Simulation summary

With HSE06+D3(BJ), we obtain for an S vacancy near the interface of amorphous SiO2 on monolayer MoS2 (1.5 Å into the monolayer MoS2 from interface 2, at a site bonded to 3 Mo) (remark: one site in one model; a nearby site is lower; the defect moves or rebonds away from this site; not converged with the cell's size; a broken-symmetry spin state; this method missed its lab check) a vertical level above valence band of monolayer MoS2 (charge 0 to -1) of 1.75 eV, a reorganization energy in the final charge state, q = 0 → -1 of 0.46 eV, a vertical level above valence band of monolayer MoS2 (charge -1 to 0) of 1.17 eV, a reorganization energy in the final charge state, q = -1 → 0 of 0.13 eV and a ΔQ (0/-1) of 17.7 amu^½ Å. With HSE06+D3(BJ), we obtain for an O dangling bond (backed by one Al) near the interface of amorphous Al2O3 on monolayer MoS2 (0.3 Å into the amorphous Al2O3 from interface 2) (remark: one site in one model; a metastable level; a nearby site is lower; a lower state of another sort isn't counted; includes a wider rearrangement of the stack; the carrier is trapped on other atoms nearby; not converged with the cell's size; this method missed its lab check; includes rebonding) a vertical level above valence band of monolayer MoS2 (charge 0 to -1) of 2.20 eV, a reorganization energy in the final charge state, q = 0 → -1 of 0.86 eV and a ΔQ (0/-1) of 12.0 amu^½ Å. Calculations on an O vacancy near the interface of amorphous HfO2 on monolayer MoS2 (5.2 Å into the amorphous HfO2 from interface 1, at a site bonded to 4 Hf) with HSE06+D3(BJ) (remark: one site in one model; one charge is only metastable; this method missed its lab check) yield a vertical level above valence band of monolayer MoS2 (charge 0 to +1) of 1.51 eV, a reorganization energy in the final charge state, q = 0 → +1 of 1.07 eV and a ΔQ (+1/0) of 5.3 amu^½ Å.